Computed values

ωB97M-V//ωB97X-D3(BJ) predicts that the C-loss channel forming CF⁻ in DEA to gaseous C2F (parent molecule: fluoroethynyl radical) (remark: not checked against measurements) has a thermodynamic threshold energy at 0 K of 4.81 eV.